Simulation summary

When the (101) facet of orthorhombic Mg₃Mn₄Si₄ [Immm] is calculated with r²SCAN, the surface energy is 1.29 J/m². We ran r²SCAN+rVV10 on the (110) facet of cubic TiMoTc₂ [Fm3̄m] and found that its surface energy is 3.37 J/m². We ran r²SCAN+rVV10 on the (102) facet of tetragonal PrZnSbO [P4/nmm] and found that its surface energy is 0.75 J/m². When the (123̄2) facet of rhombohedral In₃AlO₆ [R3̄] is calculated with r²SCAN, the surface energy is 1.47 J/m². When the (221) facet of antiperovskite Ce₃AlN [Pm3̄m] is calculated with r²SCAN, the surface energy is 1.21 J/m². We ran r²SCAN+rVV10 on the (331) facet of half-Heusler NbCoSb and found that its surface energy is 1.47 J/m². We ran r²SCAN+rVV10 on the (0001) facet of trigonal Bi₄Sb₃Te [P3̄m1] and found that its surface energy is 0.22 J/m². When the (101) surface of VMo2O6 [P42/mnm] is calculated with r²SCAN, the surface energy is 1.27 J/m².